With GGA-PBEsol, we obtain for Ag substituting for Cu in intermetallic MgPd$_9$Cu$_2$ in P4/mmm (1 in 8) an electronic DOS in a window of about ±0.4 eV centered on the Fermi energy of 0.898 states/eV per atom. Calculations on Nb substituting for Ta (3-fold site) in Ta$_3$InB$_2$ (tantalum indium boride) in P6$_3$/mmc (1 in 18) with r2SCAN meta-GGA yield an electronic DOS in a window of about ±0.4 eV centered on the Fermi energy of 0.278 states/eV per atom. Calculations on Hf substituting for Y in Y$_2$BiO$_2$ (yttrium bismuth oxide) in I4/mmm (10% Hf) with DFT-LDA yield an electronic DOS in a window of about ±0.4 eV centered on the Fermi energy of 0.137 states/eV per atom. Calculations on N substituting for O (site 2 of 3) in Sr$_3$Cu$_2$O$_5$ (strontium copper oxide) in Immm (1 in 25) with r2SCAN meta-GGA yield an electronic DOS in a window of about ±0.4 eV centered on the Fermi energy of 0.222 states/eV per atom. With TPSS, we obtain for intermetallic WZnAl$_2$ in I4/mmm an electronic DOS in a window of about ±0.4 eV centered on the Fermi energy of 0.099 states/eV per atom. With AM05, we obtain for intermetallic Ca$_4$Cd$_3$AuZn$_8$ in Cm an electronic DOS in a window of about ±0.4 eV centered on the Fermi energy of 0.513 states/eV per atom. With rVV10, we obtain for As substituting for Ta (site 2 of 2) in 6R-TaS2 in R3m (1 in 8) an electronic DOS in a window of about ±0.4 eV centered on the Fermi energy of 0.378 states/eV per atom. Calculations on Au substituting for Pd (site 1 of 2) in TiAl3-type VPd$_3$ (1 in 24) with r2SCAN meta-GGA yield an electronic DOS in a window of about ±0.4 eV centered on the Fermi energy of 0.811 states/eV per atom, a spin polarisation of the electronic states near the Fermi level of 40.41 % and a highest spin moment of any atom of 1.346 μ_B. With GGA-PBEsol, we obtain for Bi$_2$Fe$_4$SO$_8$ in Pm (middle pair) (remark: not the ground state; doubtful: the moment doesn't fit the electron count, so bands are partly filled on this k-mesh) an electronic DOS in a window of about ±0.4 eV centered on the Fermi energy of 0.640 states/eV per atom, a spin polarisation of the electronic states near the Fermi level of -51.36 %, a M$_{tot}$ per cell of 21.23 μ_B and a highest spin moment of any atom of 3.332 μ_B. With SG4, we obtain for Ti4WC4N in R-3m an electronic DOS in a window of about ±0.4 eV centered on the Fermi energy of 0.322 states/eV per atom. Calculations on a neutral Hf vacancy (site 2 of 4) in Hf7C3 in R-3m (30-atom cell) with optB88-vdW yield an electronic DOS in a window of about ±0.4 eV centered on the Fermi energy of 0.681 states/eV per atom. With r2SCAN meta-GGA, we obtain for a neutral Zr antisite on the Ag site in intermetallic ScZrIrAg in F$\bar{4}$3m (32-atom cell) an electronic DOS in a window of about ±0.4 eV centered on the Fermi energy of 0.745 states/eV per atom.